First-principles data

Task: estimate the r2SCAN+rVV10 result for InMe3 adsorbed on Ru(0001), with a full layer of H in fcc hollows (coverage 0.99 per nm², intact).
Answer: shortest nonbonded distance from adsorbate In to surface Ru 3.74 Å and largest change in In-C bond length on adsorption 0.014 Å